{"formula": "Hf₄Rh₅Pt intermetallic", "sg": "C2/m", "xc": "DFT-r2SCAN", "interband ε2 (0.5 eV)": 58, "interband ε2 (0.75 eV)": 42, "interband ε2 (1 eV)": 36, "interband ε2 (1.25 eV)": 33, "interband ε2 (1.5 eV)": 27, "interband ε2 (2 eV)": 22}
{"formula": "bismuth zirconium sulfide (BiZrS₂)", "sg": "R3̄m", "xc": "DFT-r2SCAN", "interband ε2 (0.5 eV)": 23, "interband ε2 (0.75 eV)": 26, "interband ε2 (1 eV)": 13, "interband ε2 (1.25 eV)": 9.6, "interband ε2 (1.5 eV)": 6.2, "interband ε2 (2 eV)": 5.4}
{"formula": "yttrium platinum zinc germanide (YPtZnGe₂)", "sg": "I4̄m2", "xc": "DFT-r2SCAN", "colour CIELAB (L*)": 76, "colour CIELAB (a*)": 5, "colour CIELAB (b*)": 0.00, "colour CIELAB (C*)": 5}
{"formula": "Ce3PuO8", "sg": "R-3m", "xc": "r2SCAN+U", "other spins edge below the valence band top [eV]": 0.85, "other spins edge above the conduction band bottom [eV]": 0.03}